At the HSE06 level, Sr on Hf's site next to W on Hf's site in monoclinic HfO2 (space group P21/c) (in its lowest form at each charge) (remark: the supercell may bias an open shell's anisotropy; not checked against measurements) shows a biaxial strain coefficient of the formation energy ((001) plane, tensile strain positive) in charge state -1, Fermi energy at the valence-band maximum of -202 meV/% and a slope of defect formation energy vs. tensile strain, uniaxial stress along [100], charge -1, Fermi level at the valence band edge of -99 meV/%.
According to HSEsol, the Ca_{Ga}-F_{O} complex in β-Ga₂O₃ (in its lowest form at each charge) (remark: the supercell may bias an open shell's anisotropy; not checked against measurements) has a biaxial strain coefficient of the formation energy ((001) plane, tensile strain positive) in charge state +1, Fermi energy at the valence-band maximum of -201 meV/% and a slope of defect formation energy vs. tensile strain, uniaxial stress along [100], charge +1, Fermi level at the valence band edge of -34 meV/%.
At the HSE06 level, the Ge_{Al}-Hf_{Al} complex in α-Al₂O₃ (in its lowest form at each charge) (remark: the supercell may bias an open shell's anisotropy; not checked against measurements) shows a biaxial strain coefficient of the formation energy ((001) plane, tensile strain positive) in charge state -1, Fermi energy at the valence-band maximum of -869 meV/% and a slope of defect formation energy vs. tensile strain, uniaxial stress along [100], charge -1, Fermi level at the valence band edge of -305 meV/%.